TaMoMnGe (F-43m) by TM => density of states within about 0.4 eV of the Fermi level 0.634 states/eV per atom, spin polarisation near the Fermi level -67.91 %, largest spin moment on one atom 1.652 μB